{"formula": "tetragonal HfAsSb", "sg": "No. 129", "xc": "r2SCAN", "remark": "without LO-TO splitting", "highest zone-center phonon [cm-1]": 206}
{"formula": "tetragonal BaMnGa₂Ge", "sg": "No. 123", "xc": "WC", "formation energy [eV/atom]": -0.40}
{"formula": "cubic Nb₃In", "sg": "No. 223", "xc": "PET-OMAD-S (machine-learned potential)", "formation energy [eV/atom]": -0.01}
{"formula": "rhombohedral CsBrI₂", "sg": "No. 166", "xc": "RPA@r²SCAN", "formation energy [eV/atom]": -1.08}
{"formula": "AlInSSe2", "sg": "Cc", "xc": "BEEF-vdW", "volume [Å³/atom]": 28.2}
{"formula": "rhombohedral BaMgCu₂", "sg": "No. 166", "xc": "PBEsol", "elastic constant C13 [GPa]": 18.57, "elastic constant C33 [GPa]": 57.08, "elastic constant C44 [GPa]": 11.95, "Drude plasma energy (mean over directions) [eV]": 4.723, "Drude plasma energy (in the basal plane) [eV]": 5.289, "Drude plasma energy (along c) [eV]": 3.312}
{"formula": "trigonal Ta₅W₄", "sg": "No. 164", "xc": "HISS", "volume [Å³/atom]": 16.9}
{"formula": "Ca2Pd2Si", "sg": "Immm", "xc": "PBEsol", "remark": "without LO-TO splitting", "highest zone-center phonon [cm-1]": 331}
{"formula": "monoclinic Ag₂HgGeSe₃Te", "sg": "No. 8", "case": "at 2 GPa", "xc": "LDA", "volume [Å³/atom]": 25.2}
{"formula": "MgTiZn", "sg": "P4/nmm", "case": "on the lattice of MgHfZn", "xc": "HSE06", "density of states within about 0.2 eV of the Fermi level [states/eV per atom]": 0.525}
{"formula": "cubic VRuP", "sg": "No. 216", "case": "on the lattice of VRuAs", "xc": "r2SCAN", "mean distance to the nearest neighbour [Å]": 2.490, "mean distance from the P site to its 4 nearest neighbours [Å]": 2.490}
{"formula": "trigonal LiHgBiF₆", "sg": "No. 143", "xc": "r2SCAN", "remark": "without LO-TO splitting", "highest zone-center phonon [cm-1]": 415}